Computed values

We ran r2SCAN+rVV10 on KLa2Th2Ni4 (Immm) and found that its average volume per atom is 26.3 Å³ per atom.

When CaNd₂Pd₂ (C2/m, #12) is calculated with DFT (r2SCAN), the average volume per atom is 26.7 Å³ per atom.

We ran r2SCAN+rVV10 on Li2Nb8Rh7Pt2 (I4/mmm) and found that its average volume per atom is 15.3 Å³ per atom.

When ZrIr₂Si₂ (I4/mmm, #139) is calculated with DFT (r2SCAN), the average volume per atom is 15.5 Å³ per atom.